{"compound": "W substituting for Al at the coincidence interface of Al3Sc(111) with Ti(0001)", "system": "one solute atom per 0.87 nm², matched at 1:4 surface cells, rotated by 0°, Ti strained by -1.6% and -1.6%", "method": "r²SCAN", "remark": "this method missed its lab check; an idealized interface, with no sites tried inside the Ti; the conductor would break within itself first", "effect of solute on work of separation, per solute atom, Rice-Wang (positive = cohesion-enhancing, negative = embrittling), Al3Sc-side fracture surface carrying the solute [eV]": 0.15, "shift in the work of separation per unit interface area due to segregation, for cleavage leaving the solute on Al3Sc [J/m^2]": 0.03}
{"compound": "the reaction Ru(tmm)(CO)3* → Ru(CH2C(CH)CH2)(CO)3* + H* on Ru(10-15) precovered with 8.9 NH per nm²", "system": "1.69 nm² cell, tmm: trimethylenemethane", "method": "harmonic transition-state theory on rev-vdW-DF2", "remark": "this method missed its lab check on clean surfaces' barriers; may be too fast, as any rise to the separated fragments isn't counted", "log₁₀ of the forward rate constant kf (s⁻¹) at 200 °C": 2.5, "log₁₀ of the forward rate constant kf (s⁻¹) at 300 °C": 4.3, "log₁₀ of the forward rate constant kf (s⁻¹) at 400 °C": 5.6, "log10 of the reactive sticking coefficient at 300 °C, neglecting site blocking by the layer": 0.0}
{"compound": "gold adatom on tungsten (100)", "method": "transition-state theory on r2SCAN+rVV10", "remark": "this method missed its lab check on barriers; the slab's magnetism may be an artefact", "jump rate per path along the easiest diffusion direction at 25 °C [s⁻¹]": 33000, "jump rate per path along the easiest diffusion direction at 100 °C [s⁻¹]": 1.1e+06, "jump rate per path along the easiest diffusion direction at 250 °C [s⁻¹]": 6e+07, "jump rate per path along the easiest diffusion direction at 400 °C [s⁻¹]": 5.6e+08}
{"compound": "gas-phase dissociative electron attachment e⁻ + BCpMe2 → BCpMe⁻ + CH3", "method": "CCSD(T)//ωB97X-D3(BJ)", "remark": "not checked against measurements", "thermodynamic threshold energy at 0 K [eV]": 2.93}
{"compound": "splitting of surface-bound SiH3Cl into adsorbed SiH2Cl and one hydrogen adatom on the silicon-terminated (112) face of tetragonal MoSi2 precovered with 5.6 iodine atoms per square nanometer", "system": "supercell area of 1.24 nm²", "method": "harmonic transition-state theory on optB88-vdW//rev-vdW-DF2", "remark": "the same calculation in rev-vdW-DF2 missed its lab check on clean surfaces' barriers; the surface itself rearranges; the layer rearranges into a higher form than its reference, and a lower one may exist; an adsorbed state may be short-lived; the search may have missed a lower arrangement of the layer", "log10 of the reverse rate constant in s⁻¹ at 300 °C, per site at unit coverages": 4.0}
{"compound": "a-InGaZnO (In:Ga:Zn = 10:1:1)", "system": "In atom (bonded to 6 O; 3.64 Å from the defect) at an O vacancy with one H 2.5 Å away (charge -1; as H on metal; the missing O was bonded to 2 In and 1 Ga; the metals nearest to the vacant site are In at 1.4 Å, Ga at 1.6 Å, In at 2.2 Å, In at 3.2 Å and In at 3.5 Å)", "method": "LAK on r2SCAN geometries", "remark": "such values missed their lab check, which had only other elements; a learned potential made the glass; metals trap two of the electrons, and in HSE06 such forms are almost never as stable as charge +1", "¹¹⁵In nuclear quadrupole coupling constant (C_Q) [MHz]": -198}
{"compound": "reaction NbHCp2* → NbCp2* + H* on Si-terminated NbSi2(10-12)", "method": "harmonic transition-state theory on r2SCAN+rVV10//rev-vdW-DF2", "remark": "the same calculation in rev-vdW-DF2 missed its lab check on barriers; an adsorbate's ring lies on the surface, and has nearly left its metal; the surface itself rearranges; the barrier may be far too high, as the path may not begin at the reactant's lowest pose", "log10 of the reverse rate constant in s⁻¹ at 300 °C, per site at unit coverages": 3.3}
{"compound": "amorphous ternary oxide containing indium and zinc in a mole ratio of 1 to 2", "system": "O atom (bonded to 2 In and 2 Zn; 2.46 Å from the defect) at an O vacancy holding two H (charge 0; as two H on metals; the missing O was bonded to 2 In and 2 Zn; nearest metals In at 2.1 Å, Zn at 2.2 Å, Zn at 2.4 Å, In at 2.8 Å and Zn at 3.0 Å)", "method": "r²SCAN", "remark": "such values missed their lab check; a learned potential made the glass; includes a lasting rearrangement of the glass; the sign means little, as η is near 1", "¹⁷O NMR quadrupolar coupling parameter C_Q [MHz]": 1.14, "electric-field-gradient (EFG) asymmetry η": 0.96}
{"compound": "Si–Si bond-breaking reaction between NH3 and the silicon model molecule SiH3-SiH3 in H2O solution", "system": "3 added explicit waters, c(etchant) = 1 mol/L, direct no-adduct path instead of the lowest path located", "method": "DLPNO-CCSD(T)/CBS//B3LYP-D4 plus ωB97M-V/SMD solvation", "remark": "this method missed its lab check; rough, as a constrained structure stands in for a saddle", "effective activation Gibbs energy at 25 °C (maximum rise above the lowest preceding minimum, reactants included) [kJ mol⁻¹]": 155.9}
{"compound": "antimony-doped TiO2 (anatase) with titanium vacancies (Ti sites per 12 f.u.: 4 substituted, 1 empty)", "system": "lowest-energy configuration found, zero stress, space group P1, axes of the ideal anatase cell with a ≤ b", "method": "r2SCAN+rVV10", "remark": "not checked against measurements; includes local shifts around the defects", "average polar displacement of Ti along a [Å]": 0.020, "average polar shift of Ti in the b direction [Å]": 0.023, "average c-axis polar displacement of titanium atoms [Å]": 0.005, "ionic polarisation (point-charge model, formal valences) [μC cm⁻²]": 3.0}
{"compound": "Ca- and Mo-codoped o-HfO2 (Pca2₁), Ca at 3.12% and Mo at 3.12% of the cation sublattice", "system": "unstressed, one Hf30CaMoO64 SQS, +P to −P along the lowest unconstrained path located, 32 f.u. switched", "method": "HSE06 on r2SCAN+rVV10 geometries", "theoretical VBM–CBM gap (at the transition state) [eV]": 3.6}
{"compound": "SiC", "space_group": "P63mc, no. 186", "system": "polytype 6H, tensile axis [0001], other σij = 0", "method": "PBEsol", "remark": "not checked against measurements", "engineering tensile strain at peak stress [%]": 15}
{"compound": "monoclinic HfO2", "space_group": "P21/c, no. 14", "system": "Nb_Hf-F_O associate, charge 0, spin 1, on the O site with 3 Hf at a mean 2.08 Å, about C1 symmetry, nucleus: F with 2 Hf at 2.12 to 2.23 Å and 1 Nb at 2.22 Å, part of the defect, 2.22 Å from the atom with the most spin", "method": "r2SCAN on HSE06 geometries", "remark": "in a test radical the isotropic part was over 25% off the all-electron value", "isotropic ¹⁹F hyperfine coupling constant [MHz]": 16.1, "anisotropic hf coupling A_aniso of ¹⁹F (A∥ = A_iso + 2A_aniso) [MHz]": 10.6}
{"compound": "β-Si3N4(0001) with 6.0 NH2 and 6.0 NH per nm²", "system": "band of the scissor of NH2 bonded to Hf and Si (mixed with the scissor of NH2 bonded to Hf; 4 modes per cell) at the reacting site before the step N-HfCl2(NH2)* + NH3 → N-HfCl(NH2)2* + HCl (earlier: HfCl4 binds at N-H and loses Cl as HCl, then NH3 replaces the grafted group's Cl with NH2, releasing HCl), 1.5 nm² cell", "method": "r2SCAN+rVV10", "contribution of the assigned motion to the band [%]": 74}
{"compound": "anatase (TiO2)", "system": "point defect Co_Ti, total magnetization (μB): 4 for q = -1, 3 for q = -2", "method": "HISS", "remark": "such values missed their lab check", "vertical emission energy for radiative electron capture at charge state -1 [eV]": 0.82, "vertical absorption energy for exciting an electron from the defect at charge -2 to the conduction band [eV]": 2.82}
{"compound": "ZnF2(110)", "system": "ligand transfer F* + SiCl(CH3)3 → Cl* + SiF(CH3)3, which hands Cl to a top Zn atom (originally bonded to 5 F), 1.65 nm² cell", "method": "rev-vdW-DF2//r2SCAN+rVV10", "remark": "r2SCAN+rVV10 missed its lab check on barriers", "energy barrier from the adsorbed state [eV]": 0.86, "transition-state energy relative to the separated reactants [eV]": -0.03, "reverse reaction barrier with the products still adsorbed [eV]": 0.94}
{"compound": "C", "space_group": "Fd-3m, no. 227", "system": "H_i-Si_C associate, M_tot = 1 μ_B at q = 0, M_tot = 0 μ_B at q = -1, metastable state at q = 0", "method": "r²SCAN", "remark": "the pair isn't bound at some charges; such values missed their lab check", "energy released on relaxing charge state 0 from the equilibrium geometry of charge state -1 to its own [eV]": 0.36, "Huang–Rhys factor S for relaxation in charge state 0 from the geometry of charge state -1": 4.5, "accepting-mode phonon energy ħΩ for charge state 0, along the 0/-1 configuration coordinate [meV]": 79, "energy released on relaxing charge state -1 from the equilibrium geometry of charge state 0 to its own [eV]": 0.34, "Huang–Rhys factor S for relaxation in charge state -1 from the geometry of charge state 0": 4.1, "accepting-mode phonon energy ħΩ for charge state -1, along the 0/-1 configuration coordinate [meV]": 85}
{"compound": "gaseous SeH(iPr)", "system": "name: hydrido(isopropyl)selenium", "method": "G0W0@ωB97X-D3(BJ)//ωB97X-D3(BJ)", "remark": "not checked against measurements", "IE of occupied level 11, numbered from the top with degenerate levels merged [eV]": 22.4, "IE of occupied level 12, numbered from the top with degenerate levels merged [eV]": 25.6}
{"compound": "gaseous CoMe(CO)", "system": "name: carbonyl(methyl)cobalt", "method": "binary-encounter-Bethe (BEB) theory on G0W0 levels//ωB97X-D3(BJ)", "remark": "not checked against measurements", "electron-impact ionization rate constant (Maxwellian EEDF, Te = 2 eV) [m³/s]": 4.2e-16, "electron-impact ionization rate constant (Maxwellian EEDF, Te = 3 eV) [m³/s]": 2.8e-15, "electron-impact ionization rate constant (Maxwellian EEDF, Te = 5 eV) [m³/s]": 1.6e-14, "electron-impact ionization rate constant (Maxwellian EEDF, Te = 10 eV) [m³/s]": 7.4e-14}
{"compound": "amorphous In-Ga-Zn oxide (In:Ga:Zn = 2:3:1)", "system": "Zn atom (bonded to 4 O at 1.89 to 2.30 Å), defect-free, quenched sample 5", "method": "r²SCAN", "remark": "such values missed their lab check; a learned potential made the glass", "⁶⁷Zn quadrupolar coupling constant C_Q [MHz]": 32.1, "electric-field-gradient (EFG) asymmetry η": 0.61}
{"compound": "aqueous cleavage of the Si-O bond of Si(OH)2-O in the ring Si(OH)2O(Si(OH)2O) (a cluster model of strained SiO2) by H3PO4", "system": "associative pathway, 3 additional explicit waters, etchant concentration 1 mol/L", "method": "ωB97M-V/SMD//B3LYP-D4", "remark": "this method missed its lab check", "electronic part (gas phase) of the Gibbs activation barrier at 25 °C [kJ mol⁻¹]": 12.7, "implicit solvation contribution to the free energy barrier at 25 °C [kJ mol⁻¹]": 6.8, "ΔZPE term of the free-energy barrier ΔG‡ at 25 °C [kJ mol⁻¹]": -4.9, "ΔH‡_thermal (25 °C, excl. ZPE) [kJ mol⁻¹]": -3.7, "entropic barrier −TΔS‡ at 25 °C [kJ mol⁻¹]": 9.4}
{"compound": "BiSbTe3", "space_group": "P2/m, no. 10", "system": "point defect Rh_Bi, ordered phase of the alloy", "method": "HSE06", "closest rhodium–tellurium distance, charge state 0 [Å]": 2.67, "off-centre displacement of the Rh atom at charge 0 [Å]": 0.34}
{"compound": "gas-phase reaction MoH2Cp2 + cyclo[NHSiH2NHSiH2] → MoH(cyclo[NSiH2NHSiH2])Cp2 + H2", "system": "second reactant: a molecular model of a silazane ring of two Si; surface modeled: silicon nitride", "method": "ωB97M-V//ωB97X-D3(BJ)", "remark": "not checked against measurements; a structure keeps a stray imaginary mode", "enthalpy change of the reaction at 298 K [kJ mol⁻¹]": 26.9, "Gibbs free energy of reaction at 100 °C and 1 bar [kJ mol⁻¹]": 44.3, "Gibbs free energy of reaction at 200 °C and 1 bar [kJ mol⁻¹]": 49.8, "Gibbs free energy of reaction at 300 °C and 1 bar [kJ mol⁻¹]": 55.2, "Gibbs free energy of reaction at 400 °C and 1 bar [kJ mol⁻¹]": 60.6}
{"compound": "the aqueous cleavage of the Si-Si bond of SiF2-Si on an edge of a ten-atom cage cut from silicon and capped with H, as on a (100) face (a cluster model of silicon) by HF with H3O⁺", "system": "3 further explicit waters, etchant at 1 mol/L, its parts already together, an alternative to the lowest path found, associative path", "method": "ωB97M-V/SMD//B3LYP-D4", "remark": "this method missed its lab check", "effective activation Gibbs energy at 25 °C (maximum rise above the lowest preceding minimum, reactants included) [kJ mol⁻¹]": 93.6}
{"compound": "Ge(100)-(2×1) saturated with coadsorbed OH and H (one of each per dimer, OH in a same-side arrangement along the row)", "system": "etch step (*Ge)2(*GeH)Ge(OH) + HF(g) → (*Ge)2(*GeH)GeF + H2O(g) (HF replacing OH), reacting Ge with initial Ge–O 1.80 Å and Ge–Ge 2.44, 2.45, 2.52 Å, 1.80 Å bond cleaved, 1.28 nm² supercell", "method": "HSE06-D3(BJ)//r2SCAN+rVV10", "remark": "r2SCAN+rVV10 missed its lab check on barriers", "activation energy Ea with respect to the adsorbed reactant state [eV]": 0.66, "transition-state energy relative to the separated reactants [eV]": -0.08, "E(TS) − E(adsorbed products) [eV]": 0.66, "overall reaction barrier, taken as the greatest climb from any state to a later one on the energy profile including desorption [eV]": 0.66}
{"compound": "gaseous Ti(SiCl3)Cl3", "system": "name: trichloro(trichlorosilyl)titanium", "method": "G0W0@ωB97X-D3(BJ)//ωB97X-D3(BJ)", "remark": "not checked against measurements", "IE of occupied level 13, numbered from the top with degenerate levels merged [eV]": 26.5}
{"compound": "amorphous SiO2 with 4.1 OH groups/nm²", "system": "F atom (bonded to Si of the surface) of adsorbed atomic F, adsorbate coverage of 0.69 per nm²", "method": "PBEsol ΔSCF on r2SCAN+rVV10 geometries", "remark": "not checked against measurements; one small patch, and a learned potential made the glass; the surface is metastable, as it has a lower form; a bond of the surface opens", "F 1s XPS chemical shift referenced to the F atom bonded to H in the free HF molecule [eV]": -1.40}
{"compound": "beta-Ga2O3", "system": "point defect Au_Ga, charge -1, spin 1/2, on the Ga site with 6 O at a mean 2.00 Å, about C1 symmetry, nucleus: O with 3 Ga at 1.85 to 2.05 Å and 1 Au at 2.25 Å, 2.25 Å from the atom with the most spin", "method": "HSE06", "net p-electron spin within the atom's projector augmented-wave sphere [electrons]": 0.076}
{"compound": "amorphous InGaZnO4 of low density (5.53 g/cm³)", "system": "Ga atom (bonded to 4 O; 2.57 Å from the defect) at two interstitial H from a split H2 (charge 0; as one H on metal and a hydroxyl; the metals nearest to either H are Zn at 1.7 Å, Zn at 1.7 Å, Zn at 2.3 Å, Ga at 2.4 Å and Ga at 2.6 Å)", "method": "r²SCAN", "remark": "such values missed their lab check; a learned potential made the glass", "gallium-71 quadrupolar coupling C_Q [MHz]": 9.0, "electric-field-gradient (EFG) asymmetry η": 0.85}
{"compound": "an intermediate of the gas-phase ligand exchange MoO2F2 + TiCl4 → MoO2ClF + TiCl3F", "system": "singlet, with both the old and the new bonds", "method": "ωB97M-V//ωB97X-D3(BJ)", "remark": "not checked against measurements", "ΔH(298 K) relative to separated reactants [kJ mol⁻¹]": -17.8}
{"compound": "(-111)-oriented monoclinic ZrO2 after surface hydroxylation (4.5 × 10¹⁴ OH/cm² in bridging sites)", "system": "surface Zr atom (bonded to 6 O, and to Br of the adsorbate; 1.5 Å below the adsorbate-free surface's top heavy atom; one of 2 alike) beside the adsorbed product of the step O-H* + ZrBr4 → O-ZrBr3* + HBr, adsorbate coverage of 0.75 per nm²", "method": "HSE06 ΔSCF on r2SCAN+rVV10 geometries", "remark": "its lab check passed, but had no case like this; the product may have lower forms; less sure for a transition metal in a compound", "Zr 3d5/2 CLS relative to the substrate component [eV]": -0.19}
{"compound": "a-InGaZnO (In:Ga:Zn = 4:1:1)", "system": "In atom (bonded to 6 O at 2.09 to 2.24 Å), sample 6, generated by quenching, no defect introduced", "method": "HSE06 on r2SCAN geometries", "remark": "such values missed their lab check, which had only other elements; a learned potential made the glass", "¹¹⁵In nuclear quadrupole coupling constant (C_Q) [MHz]": 77}